crystal  space group  system  theory  remark  result
hexagonal Mo2STe3  #187  neutral S antisite on the Mo site (site 2 of 3), 36-atom simulation cell  vdW-DF2  doubtful  net spin magnetic moment per cell 0.016 μB
trigonal AlGa7Te3Se5  #156  Cl-on-Se substitution (site 2 of 5), 1-in-15 replacement  r²SCAN+D3(BJ)  doubtful  net spin magnetic moment per cell 0.250 μB; largest atomic spin magnetic moment 0.024 μB
trigonal B3P2As  #156  neutral P monovacancy (site 1 of 2), 24-atom simulation cell  vdW-DF-cx  doubtful: the cell, or its vacuum, may be too small for this result  net spin magnetic moment per cell 1 μB; largest atomic spin magnetic moment 0.515 μB
3R-CuLaO2  -  As-on-Cu substitution, 1-in-8 replacement  PBEsol+U  -  net spin magnetic moment per cell 2 μB
monoclinic Ga2In5P3Sb4  #8  neutral native In interstitial, 42-atom simulation cell  mBEEF  doubtful  net spin magnetic moment per cell 0.051 μB; largest atomic spin magnetic moment 0.009 μB
monoclinic SnGeSi2O8  #10  neutral Si monovacancy, 48-atom simulation cell  GGA-PBEsol  doubtful: the moment doesn't fit the electron count, so bands are partly filled on this k-mesh  net spin magnetic moment per cell 3.444 μB; largest atomic spin magnetic moment 0.443 μB
Cs3YF6  P-1  neutral F vacancy (site 3 of 3), 30-atom cell  vdW-DF-C09  -  net spin magnetic moment per cell 1 μB; largest atomic spin magnetic moment 0.393 μB
Ba4SeTe3  Pmmm  As substituting for Te (site 2 of 2), 1 in 12  r²SCAN  -  net spin magnetic moment per cell 1 μB; largest atomic spin magnetic moment 0.668 μB
In2S2Te  I41md  Sb substituting for S, 1 in 12  r²SCAN  doubtful  net spin magnetic moment per cell 0.333 μB; largest atomic spin magnetic moment 0.082 μB
Y2V2O7  Fd-3m  Zn substituting for V, 1 in 8  HSE  -  net spin magnetic moment per cell 5 μB; largest atomic spin magnetic moment 0.866 μB
triclinic V2Cu3O8  #2  Ge-on-vanadium substitution, 1-in-4 replacement  r²SCAN+D3(BJ)-ATM  -  net spin magnetic moment per cell 5 μB; largest atomic spin magnetic moment 0.688 μB
orthorhombic FeAsO4  #31  Ge-on-Fe substitution, 1-in-4 replacement  r²SCAN  not the ground state  net spin magnetic moment per cell 14 μB; largest atomic spin magnetic moment 4.028 μB
orthorhombic CrF5  #57  Ta-on-Cr substitution, 1-in-4 replacement  LDA+U  -  net spin magnetic moment per cell 3.001 μB; largest atomic spin magnetic moment 1.033 μB
monoclinic Ge11Si5  #8  neutral Ge monovacancy (site 8 of 11), 48-atom simulation cell  r²SCAN+rVV10  doubtful  net spin magnetic moment per cell 0.217 μB; largest atomic spin magnetic moment 0.042 μB
Ga4PAs2Sb  Pm  neutral Sb vacancy, 32-atom cell  HSE12s  doubtful  net spin magnetic moment per cell 1 μB
tetragonal TiZn2O4  #95  Ta-on-Ti substitution, 1-in-4 replacement  GGA-PBEsol  -  net spin magnetic moment per cell 0.926 μB; largest atomic spin magnetic moment 0.261 μB